1. O vacancy near the interface of amorphous Al2O3 on monolayer MoS2, at a depth of 6.3 Å in amorphous Al2O3 from interface 2, 3-fold coordinated by Al: TASK (remark: one site in one model; one charge is only metastable; includes a wider rearrangement of the stack; not converged with the cell's size; an unsure charge correction; a lower structure may be missing; the same calculation in HSE06 missed its lab check) transition level above valence band of monolayer MoS2 (+2/+1) 4.16 eV
2. V_S–2H complex near the a-HfO2/monolayer MoS2 interface, 1.5 Å from interface 1, on the MoS2 monolayer side: HSE06+D3(BJ) (remark: one site in one model; the passivant doesn't stay bonded at the defect; its depth differs with its charge; this method missed its lab check) transition level above valence band of monolayer MoS2 (+3/+2) 0.01 eV